Simulation summary

| Crystal | Symmetry | System | Method | Remark | Result |
|---|---|---|---|---|---|
| C | Fd-3m | Sn on C's site next to a vacancy of C, net spin 1 μB at charge +1 and 2 μB at charge 0 | HSE | such values missed their lab check | E_rel (q = +1, from the q = 0 geometry) 0.05 eV; Huang–Rhys S of the final charge state +1 after a vertical transition at the geometry of charge state 0 0.41; effective phonon frequency ħΩ for charge state +1 in the +1/0 configuration coordinate diagram 115 meV; E_rel (q = 0, from the q = +1 geometry) 0.05 eV; Huang–Rhys S of the final charge state 0 after a vertical transition at the geometry of charge state +1 0.41; effective phonon frequency ħΩ for charge state 0 in the +1/0 configuration coordinate diagram 117 meV |
| β-Si3N4 | No. 176 | C–Ge complex (C(Si)–Ge(Si)), total magnetic moment 0 μB for q = 0 and 1 μB for q = -1, metastable configuration at q = 0 | DD-r2SCAN | from an extrapolated curve; such values missed their lab check | E_rel (q = -1, from the q = 0 geometry) 2.54 eV; Huang–Rhys S of the final charge state -1 after a vertical transition at the geometry of charge state 0 57 |
| w-AlN | - | Sc–H complex (Sc(Al)–H(i)), total magnetic moment 0 μB for q = +1 and 1 μB for q = 0, metastable configuration at q = 0 | HSE | one charge is never the lowest (negative U); such values missed their lab check | E_rel (q = +1, from the q = 0 geometry) 1.13 eV; Huang–Rhys S of the final charge state +1 after a vertical transition at the geometry of charge state 0 20; effective phonon frequency ħΩ for charge state +1 in the +1/0 configuration coordinate diagram 52 meV; E_rel (q = 0, from the q = +1 geometry) 0.86 eV; Huang–Rhys S of the final charge state 0 after a vertical transition at the geometry of charge state +1 15; effective phonon frequency ħΩ for charge state 0 in the +1/0 configuration coordinate diagram 49 meV |
| beta-Ga2O3 | - | Au dopant on a Ga site, Ga site with O coordination number 6 and average bond distance 2.00 Å, supercell moment 0 μB for charge 0, 1 μB for charge -1 | HSE | such values missed their lab check | E_rel (q = 0, from the q = -1 geometry) 1.33 eV; Huang–Rhys S of the final charge state 0 after a vertical transition at the geometry of charge state -1 29; effective phonon frequency ħΩ for charge state 0 in the 0/-1 configuration coordinate diagram 41 meV; E_rel (q = -1, from the q = 0 geometry) 1.39 eV; Huang–Rhys S of the final charge state -1 after a vertical transition at the geometry of charge state 0 35; effective phonon frequency ħΩ for charge state -1 in the 0/-1 configuration coordinate diagram 35 meV |
| rutile SnO2 | P42/mnm | Al on Sn's site, net spin 2 μB at charge +1 and 1 μB at charge 0 | DD-r2SCAN | from an extrapolated curve; such values missed their lab check | E_rel (q = +1, from the q = 0 geometry) 1.29 eV; Huang–Rhys S of the final charge state +1 after a vertical transition at the geometry of charge state 0 39 |
| monoclinic HfO2 | - | W interstitial defect, spin-polarized, total moment 0 μB at charge state +2 and 1 μB at charge state +1 | DD-r2SCAN | a lower electronic state was found; such values missed their lab check | E_rel (q = +2, from the q = +1 geometry) 1.27 eV; Huang–Rhys S of the final charge state +2 after a vertical transition at the geometry of charge state +1 49; effective phonon frequency ħΩ for charge state +2 in the +2/+1 configuration coordinate diagram 22 meV; E_rel (q = +1, from the q = +2 geometry) 1.49 eV; Huang–Rhys S of the final charge state +1 after a vertical transition at the geometry of charge state +2 69; effective phonon frequency ħΩ for charge state +1 in the +2/+1 configuration coordinate diagram 18 meV |
| InGaZnO4 (indium gallium zinc oxide) | No. 10 | F–F complex (F(i)–F(i)), ordered cation arrangement, net magnetization 0 μB (q = 0), 1 μB (q = -1), local-minimum rather than ground-state structure for q = 0 | r²SCAN | it has rearranged away from the named sites; one charge is never the lowest (negative U); from an extrapolated curve; such values missed their lab check | E_rel (q = 0, from the q = -1 geometry) 0.73 eV; E_rel (q = -1, from the q = 0 geometry) 5.04 eV |
| zinc-blende GaP | - | H interstitial defect, total magnetic moment 1 μB for q = 0 and 0 μB for q = -1, metastable configuration at q = -1 | r²SCAN | one charge is never the lowest (negative U); such values missed their lab check | E_rel (q = 0, from the q = -1 geometry) 0.24 eV; Huang–Rhys S of the final charge state 0 after a vertical transition at the geometry of charge state -1 13; effective phonon frequency ħΩ for charge state 0 in the 0/-1 configuration coordinate diagram 18 meV; E_rel (q = -1, from the q = 0 geometry) 0.23 eV; Huang–Rhys S of the final charge state -1 after a vertical transition at the geometry of charge state 0 12; effective phonon frequency ħΩ for charge state -1 in the 0/-1 configuration coordinate diagram 18 meV |